When Al2AsGa3Sb4 [No. 160] is calculated with r²SCAN, the density of states N(E) averaged over approximately EF ± 0.2 eV is 0.027 states/eV per atom.

We ran PBEsol on GaPt [No. 194] (on the lattice of PtSn) and found that its density of states N(E) averaged over approximately EF ± 0.2 eV is 0.336 states/eV per atom, its average band velocity magnitude at EF is 7.838 10⁵ m/s, its ħω_p (directional average) is 5.954 eV, its bare in-plane plasma frequency ωp,ab is 6.500 eV, its Drude plasma energy ħω_p along the c axis is 4.674 eV and its bulk resistivity × MFP, directional mean is 13.13 10⁻¹⁶ Ω m².

We ran HSE06 on Y3CuZn2 [P-3m1] and found that its density of states N(E) averaged over approximately EF ± 0.2 eV is 0.662 states/eV per atom.

We ran r²SCAN on ScZn6Zr [No. 187] (on the lattice of YZrZn6) and found that its density of states N(E) averaged over approximately EF ± 0.2 eV is 0.438 states/eV per atom.